Calculated properties

At the LAK on r2SCAN geometries level, an In atom (bonded to 5 O; 2.63 Å from the defect) at an O vacancy (charge +2; the missing O was bonded to 3 In and 1 Ga; nearest metals Ga at 2.3 Å, In at 2.6 Å, In at 2.6 Å, In at 2.6 Å and Zn at 2.7 Å) in amorphous In-Ga-Zn-O (In:Ga:Zn = 4:1:1) (remark: such values missed their lab check, which had only other elements; a learned potential made the glass) shows an indium-115 quadrupolar coupling C_Q of 265 MHz.
At the LAK on r2SCAN geometries level, an In atom (neighbours O at 2.05, 2.10, 2.11, 2.12 and 2.32 Å; nearest metal In at 3.08 Å; 2.45 Å from the defect) at an O vacancy (charge +2; the missing O was bonded to 2 In and 1 Ga; nearest metals Ga at 2.3 Å, In at 2.5 Å, In at 2.5 Å, Ga at 2.6 Å and In at 2.9 Å) in a-In-Ga-O (cation ratio In:Ga = 3:1) (remark: such values missed their lab check, which had only other elements; a learned potential made the glass) shows an indium-115 quadrupolar coupling C_Q of 345 MHz and an EFG asymmetry parameter η of 0.67.
At the r2SCAN with semicore states level, an In atom (bonded to 6 O at 2.06 to 2.47 Å) in am-In2O3 (defect-free, quenched sample 5) (remark: such values missed their lab check, which had only other elements; a learned potential made the glass) shows an indium-115 quadrupolar coupling C_Q of 293 MHz.
At the LAK on r2SCAN geometries level, an In atom (bonded to 6 O at 2.12 to 2.30 Å) (the higher in coupling of 2 such) in a-In-Zn-O (cation ratio In:Zn = 2:1) (defect-free, quenched sample 8) (remark: such values missed their lab check, which had only other elements; a learned potential made the glass) shows an indium-115 quadrupolar coupling C_Q of 188 MHz.
At the LAK on r2SCAN geometries level, an In atom (bonded to 5 O at 2.08 to 2.22 Å) in amorphous In-Ga oxide (In:Ga = 2:1) (defect-free, quenched sample 7) (remark: such values missed their lab check, which had only other elements; a learned potential made the glass) shows an indium-115 quadrupolar coupling C_Q of 79 MHz.